First-principles data

optB88-vdW//r²SCAN+rVV10 predicts that H2O adsorbed on a full inhibitor layer of methanesulfonic acid (bound by MeSO3H + OH* → CH3SO3* + H2O; 3.4 per nm²) on amorphous SiO2 with 4.1 OH per nm² (1.45 nm² cell) (remark: r2SCAN+rVV10 missed its lab check on layers' densities and losses; one patch of a glass that a learned potential made; the slab has a lower form) has an energy change on adsorption of the intact molecule (negative if bound) of -0.63 eV.